Calculated properties

AgMg₂InS₄ (I4̄2m) was studied in hybrid DFT (HSE06), where its ΔE_f equals -1.07 eV atom⁻¹.
Within DFT (r2SCAN), CsPtHg3 (Pm-3m) is found to have a ΔE_f of -0.35 eV atom⁻¹.
PbBAsO₅ (P3₁) was studied in hybrid DFT (HSE06), where its ΔE_f equals -1.69 eV atom⁻¹.
Ca₇Sb₃O₂ (I4/mmm) was studied in vdW-DF-cx, where its ΔE_f equals -1.74 eV atom⁻¹.
Within DFT (r2SCAN), YbNi₄P₂ (P4₂/mnm) is found to have a ΔE_f of -0.82 eV atom⁻¹.
Hf₂PdSb₃ (P4̄m2) was studied in DFT (PBEsol), where its ΔE_f equals -0.53 eV atom⁻¹.
Fe3Co4Ga (R-3m) was studied in DFT (r2SCAN), where its ΔE_f equals -0.25 eV atom⁻¹.
Within DFT (r2SCAN), Y₂ZrN₂ (Immm) is found to have a ΔE_f of -1.47 eV atom⁻¹.
VNiP (Pnma) was studied in DFT (r2SCAN), where its ΔE_f equals -0.83 eV atom⁻¹.
Ti₄ZnBi₂ (I4/mcm) was studied in DFT (PBEsol), where its ΔE_f equals -0.22 eV atom⁻¹.
Within DFT (r2SCAN), Fe3Ge2 (R-3m) is found to have a ΔE_f of -0.04 eV atom⁻¹.
Within r2SCAN+rVV10, RbHg₃Br₇ (C2/m) is found to have a ΔE_f of -0.80 eV atom⁻¹.
CaMnSnO4 (Imma) was studied in r2SCAN+U, where its ΔE_f equals -2.36 eV atom⁻¹.
BaN (C2/m) was studied in rev-vdW-DF2, where its ΔE_f equals -0.60 eV atom⁻¹.
Within DFT (r2SCAN), NdPd₃Se₄ (Pm3̄n) is found to have a ΔE_f of -0.94 eV atom⁻¹.
Within optB86b-vdW, L-Mg₂NF is found to have a ΔE_f of -1.96 eV atom⁻¹.
Within r2SCAN+rVV10, LaBi₃Ti₃O₁₂ (Pc) is found to have a ΔE_f of -2.72 eV atom⁻¹.
wolframite-type GaTaO4 (P2/c) was studied in r2SCAN+U, where its ΔE_f equals -2.79 eV atom⁻¹.
Within DFT (r2SCAN), orthorhombic Ru₂Si₃ is found to have a ΔE_f of -0.62 eV atom⁻¹.
Hf₃CSb (Pm3̄m) was studied in DFT (r2SCAN), where its ΔE_f equals -0.39 eV atom⁻¹.
RhZn₇ (Fm3̄m) was studied in DFT (r2SCAN), where its ΔE_f equals -0.18 eV atom⁻¹.
MgZrBi (P4/nmm) was studied in DFT (r2SCAN), where its ΔE_f equals -0.21 eV atom⁻¹.
ilmenite-type TlSbO₃ (R3̄) was studied in r2SCAN+rVV10, where its ΔE_f equals -1.43 eV atom⁻¹.
AgCdF₃ (R3c) was studied in r2SCAN+rVV10, where its ΔE_f equals -1.93 eV atom⁻¹.
Within DFT (r2SCAN), C11b MoSi₂ is found to have a ΔE_f of -0.47 eV atom⁻¹. Measurements on MoSi2 (I4/mmm) find a formation enthalpy of -130 kJ/mol.
Within DFT (r2SCAN), CoSi4 (I4/mmm) is found to have a ΔE_f of -0.11 eV atom⁻¹.
Within DFT (r2SCAN), Y₃Sb₅O₁₂ (I4̄3m) is found to have a ΔE_f of -2.41 eV atom⁻¹.
Within DFT (r2SCAN), Co3Al2B2 (Cmmm) is found to have a ΔE_f of -0.34 eV atom⁻¹.
Within DFT (r2SCAN), Hf₂Ga₃ (I4/mmm) is found to have a ΔE_f of -0.31 eV atom⁻¹.
Within r2SCAN+rVV10, BiSc₃Te₂ (Immm) is found to have a ΔE_f of -1.16 eV atom⁻¹.
Within r2SCAN+D4, RhSbSe (P2₁3) is found to have a ΔE_f of -0.65 eV atom⁻¹.
Within r2SCAN+rVV10, Rb₂P₂S₆ (Immm) is found to have a ΔE_f of -0.82 eV atom⁻¹.